Simulation summary

1. amorphous Ga-Zn oxide (Ga:Zn = 5:1), Ga atom (bonded to 5 O; to 4 O without the defect; 3.47 Å from the defect) at an O vacancy holding one H (charge -1; as H on metal; the missing O was bonded to 3 Ga; nearest metals Ga at 1.8 Å, Ga at 1.8 Å, Ga at 1.9 Å, Zn at 3.6 Å and Ga at 3.6 Å): LAK on r2SCAN geometries (remark: such values missed their lab check; a learned potential made the glass; metals trap two of the electrons) C_Q (e²qQ/h) of ⁷¹Ga -8.9 MHz
2. amorphous In-Ga oxide (In:Ga = 1:5), Ga atom (bonded to 5 O at 1.88 to 2.00 Å), defect-free, quenched sample 7: DFT-r2SCAN (remark: such values missed their lab check; a learned potential made the glass) C_Q (e²qQ/h) of ⁷¹Ga 3.9 MHz, η (EFG) 0.60
3. Ga2O3 in the amorphous state, Ga atom (bonded to 4 O; 2.70 Å from the defect) at interstitial H (charge -1; as a hydroxyl; nearest metals Ga at 2.5 Å, Ga at 2.5 Å, Ga at 2.7 Å, Ga at 3.2 Å and Ga at 3.2 Å): HSE06 on r2SCAN geometries (remark: such values missed their lab check; a learned potential made the glass; metals trap two of the electrons) C_Q (e²qQ/h) of ⁷¹Ga 19.4 MHz
4. amorphous ternary oxide containing gallium and zinc in a mole ratio of 2 to 1, Ga atom (bonded to 4 O; 3.74 Å from the defect) at an O vacancy with one H 2.8 Å away (charge -1; as H on metal; the missing O was bonded to 2 Ga and 1 Zn; the metals nearest to the vacant site are Ga at 1.5 Å, Ga at 1.5 Å, Zn at 2.6 Å, Ga at 3.5 Å and Zn at 3.5 Å): LAK on r2SCAN geometries (remark: such values missed their lab check; a learned potential made the glass; metals trap two of the electrons) C_Q (e²qQ/h) of ⁷¹Ga 12.7 MHz
5. amorphous ternary oxide containing gallium and zinc in a mole ratio of 1 to 1, Ga atom (bonded to 4 O; 3.97 Å from the defect) at an O vacancy holding two H (charge 0; as two H on metals; the missing O was bonded to 2 Ga and 1 Zn; nearest metals Ga at 1.7 Å, Ga at 2.9 Å, Ga at 3.1 Å, Zn at 3.6 Å and Ga at 3.7 Å): DFT-r2SCAN (remark: such values missed their lab check; a learned potential made the glass; includes a lasting rearrangement of the glass) C_Q (e²qQ/h) of ⁷¹Ga -11.4 MHz, η (EFG) 0.88
6. amorphous In-Ga-Zn oxide (In:Ga:Zn = 1:4:1), Ga atom (bonded to 4 O; 3.76 Å from the defect) at interstitial H (charge +1; as a hydroxyl; nearest metals Ga at 2.3 Å, Ga at 2.4 Å, Zn at 2.5 Å, Zn at 2.6 Å and Ga at 3.1 Å): DFT-r2SCAN (remark: such values missed their lab check; a learned potential made the glass) C_Q (e²qQ/h) of ⁷¹Ga 9.8 MHz, η (EFG) 0.15